DFT results

DFT-r2SCAN predicts that cubic intermetallic Co2FeAl [Fm-3m] (-2.4% uniaxial deformation along [001]) has a volume of 11.2 Å³ per atom. PBEsol+D3(BJ) predicts that tetragonal lithium gallium selenide (LiGaSe2) [P-4m2] has a mean electron effective mass of 0.15 electron masses. DFT-PBEsol gives monoclinic intermetallic TiRhZn [C2/c] a bulk modulus of 171 GPa. DFT-PBEsol predicts that trigonal potassium copper iridium hydride (K2CuIrH6) [P-3m1] (remark: without LO-TO splitting) has a highest zone-center phonon frequency of 1955 cm⁻¹.